Calculated properties

CaLaZn [I4mm], (100) surface, 9.0 Å thick film / r2SCAN+SOC / workfunction: 3.02 eV
Ni₈Al [I4/mmm], (001) surface, 5.2 Å thick film / HISS (remark: doubtful: the cells may be in different spin or electronic states, so their differences needn't come from the stated change) / workfunction: 4.05 eV
Pt₃Cu₇ [C2/m], (010) surface, 7.5 Å thick film / HSE / workfunction: 4.88 eV
RhCo₂ [P4/nmm], (100) surface, 6.5 Å thick film / optPBE-vdW / workfunction: 4.70 eV
Ti₂VFe [P4/mmm], (110) surface, 4.1 Å thick film / GGA-PBEsol / workfunction: 4.17 eV
MnCo₅Ga₂ [I4/mmm], (100) surface, 8.0 Å thick film / HSE (remark: doubtful) / workfunction: 4.53 eV
Au₂Cu₁₃ [P1̄], (010) surface, 10.8 Å thick film / r²SCAN / workfunction: 4.58 eV
IrB3 [P63/mmc], (11-20) surface, 4.4 Å film / GGA-PBEsol / workfunction: 5.33 eV
LaPdNiGe₂ [P4/nmm], (100) surface, 8.4 Å thick film / r²SCAN / workfunction: 3.93 eV
Mg₃Pt₂PdGa₃ [P6̄2m], (101̄0) surface, 6.0 Å thick film / r2SCAN+D3(BJ)-ATM (remark: doubtful) / workfunction: 3.88 eV
ordered Zr₀.₂₅Ti₀.₇₅Te₂ [R3̄m], 2D sheet, 3L / r2SCAN+D3(BJ) / workfunction: 4.99 eV
HfZr2Cr2N5 [C2/m], (001) surface, 9.8 Å film / r²SCAN (remark: doubtful) / workfunction: 2.30 eV